Compound; Symmetry; Case; Functional; Remark; Surface formation energy [J m⁻²]
Ce6Fe2Ga; C2/m, no. 12; (20-1) surface; r²SCAN; -; 0.92
Rb3UTe4; P2/c, no. 13; (100) surface; r2SCAN+rVV10; -; 0.34
V6Fe12Ga5Ge; Cmmm, no. 65; (110) surface; r²SCAN; -; 2.20
CaBe5P4; R3m, no. 160; (11-20) surface; r²SCAN; -; 0.58
Cr3Ge; P4/mmm; (111) surface; r²SCAN; -; 1.35
Hf4Ta3; P6/mmm, no. 191; (10-12) surface; r²SCAN; -; 1.93
Fe2CoIr3; Cmmm; (311) surface; r²SCAN; -; 2.40
Ag4TeO5; C2/c, no. 15; (20-1) surface; r²SCAN; may be polar; 0.60
TiMo2Mn2Ru4Zn2Sb; I4/mmm; (100) surface; r²SCAN; -; 1.96
ThZr2Fe9; R-3m; (10-11) surface; r²SCAN; -; 2.26
Tl2Ni2O7; Fd-3m, no. 227; (211) surface, spin polarization neglected; r²SCAN; -; 1.27
Zn2ScAlS5; R3m, no. 160; (0001) surface; r2SCAN+rVV10; may be polar; 0.67
BeSiN2; R32, no. 155; (12-32) surface; r²SCAN; may be polar; 1.97
scheelite-type LuVO4; I4_1/a, no. 88; (001) surface; r²SCAN; -; 0.86
NaLiHgGe; Pnma; (100) surface; r²SCAN; -; 0.31
HgReCl6; P-31c; (11-26) surface; r2SCAN+rVV10; -; 0.20
Fe5SiB2; I4/mcm; (211) surface; r²SCAN; -; 2.46
ZrTiCrMn3; P6_3mc, no. 186; (21-30) surface; r²SCAN; -; 1.98
YReN3; Pnma, no. 62; (001) surface; r²SCAN; -; 1.30
Sr3Sn2S7; Pbam, no. 55; (110) surface; r2SCAN+rVV10; may be polar; 0.74
Fe6CoRhPt; P-3m1, no. 164; (01-16) surface; r²SCAN; -; 2.29
MnCo3; P6_3/mmc, no. 194; (30-31) surface; r²SCAN; -; 1.98
Ba2MgSe4; C222, no. 21; (021) surface; r2SCAN+rVV10; -; 0.43
Cs2MgGe4; Pccn, no. 56; (011) surface; r²SCAN; -; 0.16